Computed values

AsCsP2Zn4 in P4/mmm, #123 / PBEsol (remark: without LO-TO splitting) / top zone-centre optical mode 309 1/cm
AlCo2Si2 in P-3m1, #164, +1.5% biaxial strain in the (10-10) plane / PET-OMat-S (machine-learned potential) (remark: without LO-TO splitting) / top zone-centre optical mode 394 1/cm